Computed values

1. InGaS3 in R32: PET-MAD-S 1.6 (machine-learned potential) bulk modulus 88 GPa
2. SnSi7 in P-43m: GGA-PBE bulk modulus 79 GPa
3. zinc-blende Si0.5Ge0.5: PET-OMat-S (machine-learned potential) bulk modulus 72 GPa
4. Co5Os in R32: PET-OMat-S (machine-learned potential) bulk modulus 162 GPa
5. Li4AgCl5 in I4/mmm: PET-MAD-S 1.6 (machine-learned potential) bulk modulus 37 GPa
6. K4ZnPAs in R3m: GGA-PBEsol bulk modulus 18 GPa
7. ScCu2InO4 in P-3m1: DFT-LDA bulk modulus 154 GPa
8. NbMoN2 in P-6m2: GGA-PBEsol bulk modulus 355 GPa
9. W3Ta3B2P2 in Amm2: PET-OMAD-S (machine-learned potential) bulk modulus 261 GPa
10. Bi3SbSe2Te4 in Pm: MACE-MPA-0+D3(BJ) (machine-learned potential) bulk modulus 36 GPa
11. Mg12Co5Ni in C222: MACE-MPA-0 (machine-learned potential) bulk modulus 63 GPa
12. PdGa2Al2Ge in R3m: PET-OMat-S (machine-learned potential) bulk modulus 71 GPa
13. Cd4STeSe2 in Pm: DFT-LDA bulk modulus 57 GPa
14. Sb2SeSI2 in Pmc2_1: PET-MAD-S 1.6+D3(BJ) (machine-learned potential) bulk modulus 20 GPa
15. In4GaSb2P3 in Cm: PET-OMAD-S (machine-learned potential) bulk modulus 54 GPa
16. La3GdPt4Bi4 in P-43m: SevenNet-0+D3(BJ) (machine-learned potential) bulk modulus 86 GPa
17. ZrTi4N5 in Immm: MACE-MPA-0 (machine-learned potential) bulk modulus 246 GPa
18. diamond-cubic Ge in Fd-3m: GGA-PBEsol bulk modulus 68 GPa; vs measured: bulk modulus 77 GPa (experimental reference value)
19. Li4Cd2SiGeO8 in Pm: GGA-PBEsol bulk modulus 83 GPa
20. Hf2ZrSnO8 in Immm: MACE-MPA-0 (machine-learned potential) bulk modulus 196 GPa
21. antiperovskite Sr3PbO: PBE+D3(BJ) bulk modulus 45 GPa
22. Bi2Sb2S3Te3 in Cm: PET-OMat-S+D3(BJ) (machine-learned potential) bulk modulus 38 GPa
23. Cs4Sb3As3 in Cm: PET-OMat-S (machine-learned potential) bulk modulus 10 GPa
24. ordered Al0.5Ga0.5As in P4/mmm: GFN1-xTB (tight binding) bulk modulus 79 GPa
25. Ir4Cd in R-3m: PET-OMAD-S (machine-learned potential) bulk modulus 272 GPa
26. ordered Sc0.6In0.4N in R-3m: SevenNet-0 (machine-learned potential) bulk modulus 178 GPa
27. In4AlGaN6 in Cm: PET-OMat-S (machine-learned potential) bulk modulus 135 GPa
28. InGa2AlSbAs3 in Cm: GGA-PBE bulk modulus 53 GPa
29. Ti3AlO6 in R3: SevenNet-0 (machine-learned potential) bulk modulus 190 GPa
30. NaSc2AgO4 in C2/m: GGA-PBEsol bulk modulus 102 GPa
31. RuCoSi2 in P21: PET-OMat-S (machine-learned potential) bulk modulus 203 GPa
32. Cd6Se3Te2S in Cm: PET-OMAD-S (machine-learned potential) bulk modulus 48 GPa